First-principles data

With r2SCAN, we obtain for Mn substituting for Ni at the Σ3 (111)[1-10] symmetric tilt grain boundary in CsCl-type NiAl (1.76 solute atoms per nm²) a shortest Mn-Al distance of 2.55 Å, a shortest Mn-Ni distance of 2.68 Å, a Bader charge of the Mn solute of -0.28 e, an expansion normal to the boundary, relative to the clean one of 0.03 Å and a magnetic moment of the Mn solute of 3.20 μB.